Calculated properties

When Pca2₁ HfO2 with 3.12% Sr on cation sites, compensated by vacancies on 1.56% of O sites ((001) film at -1% biaxial strain, one quasi-random Hf31SrO63 cell, uniform polarization reversal through the tetragonal structure) is calculated with r²SCAN (remark: not checked against measurements; the tetragonal structure is distorted), the ΔEsw (switching barrier) is 73.8 meV per formula unit, the energy of the switched state referenced to the as-built state, dopants staying on the same sites is 32.1 meV per formula unit and the ½ΔP on switching, c-axis component is 50.6 μC/cm2.
We ran HSE06 on r2SCAN+rVV10 geometries on polar orthorhombic (Pca21) HfO2 with 50% Zr on the cation sites, the dopants filling adjacent cation planes in turn, normal to the a axis (stress-free, Hf16Zr16O64 cell, uniform polarization reversal through the tetragonal structure) (remark: not checked against measurements) and found that its ΔEsw (switching barrier) is 58.7 meV per formula unit.
When Pca2₁ ZrO2 with 3.12% Ca on cation sites, compensated by vacancies on 1.56% of O sites ((111) film at -3% biaxial strain, one quasi-random Zr31CaO63 cell, uniform polarization reversal with oxygen crossing the cation planes, through Pbcm) is calculated with LDA (remark: not checked against measurements), the ΔEsw (switching barrier) is 111.0 meV per formula unit, the energy of the switched state referenced to the as-built state, dopants staying on the same sites is -0.2 meV per formula unit and the ½ΔP on switching, c-axis component is 67.4 μC/cm2.
We ran HSE06 on r2SCAN+rVV10 geometries on HfO2 doped with 12.5% Ta (cation-site basis) in the polar orthorhombic Pca2_1 phase, with 3.12% cation vacancies (cation-site basis) as charge compensation (stress-free, one quasi-random Hf27Ta4O64 cell, lowest unconstrained path found for polarization reversal in 32 formula units) (remark: not checked against measurements) and found that its ΔEsw (switching barrier) is 44.5 meV per formula unit.
When o-Hf0.5Zr0.5O2 (Pca2₁, polar) ((111) film at 0% biaxial strain, one quasi-random Hf16Zr16O64 cell, uniform polarization reversal with oxygen crossing the cation planes, through Pbcm) is calculated with r2SCAN+rVV10 (remark: not checked against measurements), the ΔEsw (switching barrier) is 151.6 meV per formula unit, the ½ΔP on switching, c-axis component is 67.3 μC/cm2 and the Ps (⊥ film plane) is 39.3 μC/cm2.
We ran r2SCAN+rVV10 on wurtzite AlN with Ca on 4.17% of the cation sites and Ti on 4.17% of the cation sites (stress-free, one quasi-random Al44Ca2Ti2N48 cell, uniform polarization reversal through the layered hexagonal structure) (remark: not checked against measurements) and found that its ΔEsw (switching barrier) is 202.5 meV per formula unit, its energy of the switched state referenced to the as-built state, dopants staying on the same sites is 5.0 meV per formula unit and its ½ΔP on switching, c-axis component is 130.9 μC/cm2.
We ran r2SCAN+rVV10 on La/Ta co-substituted Pca2₁ ZrO2 (La on 3.12% of cation sites, Ta on 3.12% of cation sites) (stress-free, one quasi-random Zr30LaTaO64 cell, uniform polarization reversal with oxygen crossing the cation planes, through Pbcm) (remark: not checked against measurements) and found that its ΔEsw (switching barrier) is 126.6 meV per formula unit, its energy of the switched state referenced to the as-built state, dopants staying on the same sites is 0.0 meV per formula unit and its ½ΔP on switching, c-axis component is 66.9 μC/cm2.
We ran LDA on AlN (wurtzite), Dy content 16.7% of cation sites (stress-free, one quasi-random Al40Dy8N48 cell, uniform polarization reversal through the layered hexagonal structure) (remark: not checked against measurements) and found that its ΔEsw (switching barrier) is 204.7 meV per formula unit, its energy of the switched state referenced to the as-built state, dopants staying on the same sites is 5.2 meV per formula unit and its ½ΔP on switching, c-axis component is 121.7 μC/cm2.
We ran HSE06 on r2SCAN+rVV10 geometries on Pca2₁ HfO2 with 6.25% Co on cation sites, compensated by vacancies on 3.12% of O sites (stress-free, one quasi-random Hf30Co2O62 cell, uniform polarization reversal with the polar and spacer layers swapping roles) (remark: not checked against measurements) and found that its ΔEsw (switching barrier) is 68.1 meV per formula unit.
We ran r2SCAN+rVV10 on polar orthorhombic (Pca21) ZrO2 with Y on 6.25% of the cation sites and compensating vacancies on 1.56% of the O sites ((001) film at +1% biaxial strain, one quasi-random Zr30Y2O63 cell, lowest unconstrained path found for polarization reversal in 32 formula units) (remark: not checked against measurements) and found that its ΔEsw (switching barrier) is 21.0 meV per formula unit.
We ran r2SCAN+rVV10 on Pca2_1 HfO2:(Gd,Sc) with 3.12% Gd and 3.12% Sc on the cation sublattice and 1.56% charge-compensating V_O on the O sublattice (stress-free, one quasi-random Hf30GdScO63 cell, uniform polarization reversal with the polar and spacer layers swapping roles) (remark: not checked against measurements; another path to the same state is lower) and found that its ΔEsw (switching barrier) is 99.4 meV per formula unit.
When polar o-HfO2 with 3.12% of the cations replaced by Si (stress-free, one quasi-random Hf31SiO64 cell, uniform polarization reversal through the tetragonal structure) is calculated with HSE06 on r2SCAN+rVV10 geometries (remark: not checked against measurements), the ΔEsw (switching barrier) is 32.4 meV per formula unit.
We ran PBEsol on wurtzite AlN with Mg on 25% of the cation sites and Ta on 12.5% of the cation sites ((0001) film at -1% biaxial strain, one quasi-random Al30Mg12Ta6N48 cell, uniform polarization reversal through the layered hexagonal structure) (remark: not checked against measurements) and found that its ΔEsw (switching barrier) is 264.3 meV per formula unit, its energy of the switched state referenced to the as-built state, dopants staying on the same sites is -0.4 meV per formula unit and its ½ΔP on switching, c-axis component is 126.7 μC/cm2.
We ran r²SCAN on Zn-Mo co-doped wurtzite GaN with 12.5% Zn and 4.17% Mo on the cation sites (stress-free, one quasi-random Ga40Zn6Mo2N48 cell, lowest unconstrained path found for polarization reversal in 48 formula units) (remark: not checked against measurements) and found that its ΔEsw (switching barrier) is 96.5 meV per formula unit.
When Ca-Ta co-doped wurtzite AlN with 8.33% Ca and 4.17% Ta on the cation sites (stress-free, one quasi-random Al42Ca4Ta2N48 cell, lowest unconstrained path found for polarization reversal in 48 formula units) is calculated with r2SCAN+rVV10 (remark: not checked against measurements), the ΔEsw (switching barrier) is 70.1 meV per formula unit.
When polar orthorhombic (Pca21) HfO2 with Ca on 6.25% of the cation sites and Mo on 6.25% of the cation sites (stress-free, one quasi-random Hf28Ca2Mo2O64 cell, uniform polarization reversal through the tetragonal structure) is calculated with r²SCAN (remark: not checked against measurements), the ΔEsw (switching barrier) is 35.5 meV per formula unit, the energy of the switched state referenced to the as-built state, dopants staying on the same sites is -8.7 meV per formula unit and the ½ΔP on switching, c-axis component is 50.6 μC/cm2.
When Al0.83Sc0.17N (wurtzite), Lu content 8.33% of cation sites (stress-free, one quasi-random Al36Sc8Lu4N48 cell, lowest unconstrained path found for polarization reversal in 48 formula units) is calculated with LDA (remark: not checked against measurements), the ΔEsw (switching barrier) is 66.4 meV per formula unit.
When polar orthorhombic (Pca21) ZrO2 ((111) film at +1% biaxial strain, lowest unconstrained path found for polarization reversal in 32 formula units) is calculated with r2SCAN+rVV10 (remark: not checked against measurements; the saddle is unconfirmed; may be too low), the ΔEsw (switching barrier) is 30.4 meV per formula unit.
We ran PBEsol on Pca2₁ HfO2 with 9.38% Cd on cation sites, compensated by vacancies on 4.69% of O sites (stress-free, one quasi-random Hf29Cd3O61 cell, uniform polarization reversal with oxygen crossing the cation planes, through Pbcm) (remark: not checked against measurements; includes an atom's hop to another site) and found that its ΔEsw (switching barrier) is 167.0 meV per formula unit, its energy of the switched state referenced to the as-built state, dopants staying on the same sites is 23.8 meV per formula unit and its ½ΔP on switching, c-axis component is 69.3 μC/cm2.
When AlN (wurtzite), Gd content 25% of cation sites (stress-free, one quasi-random Al36Gd12N48 cell, lowest unconstrained path found for polarization reversal in 48 formula units) is calculated with LDA (remark: not checked against measurements), the ΔEsw (switching barrier) is 62.6 meV per formula unit.
We ran r²SCAN on wurtzite-type GaN containing Hf at 6.25% of cation sites and charge-balancing cation vacancies at 2.08% of cation sites (stress-free, one quasi-random Ga44Hf3N48 cell, lowest unconstrained path found for polarization reversal in 48 formula units) (remark: not checked against measurements) and found that its ΔEsw (switching barrier) is 100.1 meV per formula unit.
We ran r2SCAN+rVV10 on Ga/Ta co-substituted Pca2₁ Hf0.5Zr0.5O2 (Ga on 6.25% of cation sites, Ta on 6.25% of cation sites) (stress-free, one quasi-random Hf14Zr14Ga2Ta2O64 cell, uniform polarization reversal with the polar and spacer layers swapping roles) (remark: not checked against measurements; another path to the same state is lower) and found that its ΔEsw (switching barrier) is 64.4 meV per formula unit.
When wurtzite-type Al0.67Sc0.33N doped with calcium on 8.33% of the cation sites and oxygen on 8.33% of the anion sites (stress-free, one quasi-random Al28Sc16Ca4N44O4 cell, lowest unconstrained path found for polarization reversal in 48 formula units) is calculated with r2SCAN+rVV10 (remark: not checked against measurements), the ΔEsw (switching barrier) is 62.7 meV per formula unit.
When polar o-Hf0.5Zr0.5O2 with 6.25% of the cations replaced by Ce (stress-free, one quasi-random Hf15Zr15Ce2O64 cell, uniform polarization reversal through the tetragonal structure) is calculated with PBEsol (remark: not checked against measurements), the ΔEsw (switching barrier) is 47.3 meV per formula unit, the energy of the switched state referenced to the as-built state, dopants staying on the same sites is 2.8 meV per formula unit and the ½ΔP on switching, c-axis component is 51.8 μC/cm2.